Calculated properties

1. film of W on AlAs(001): r2SCAN with HSE06 band edges (remark: this method failed a lab check: a barrier's change between two contacts on one III–V crystal; this method failed a lab check: a barrier's change between two nitrides or other such compounds on Si or Ge) ΦBn 1.08 eV, ΦBp 0.909 eV